Computed values

When the point defect Sn_{Zn}⁰ (6-fold site) in monoclinic SnZn₄GeO₈ [C2/m] (28-atom cell, chemical potentials of the pure elements) is calculated with PBEsol, the defect formation energy is 2.50 eV.
When the point defect P_{As}⁰ in rhombohedral La₈As₃PSe₄ [R3̄m] (32-atom cell, chemical potentials of the pure elements) is calculated with PBEsol, the defect formation energy is -0.14 eV.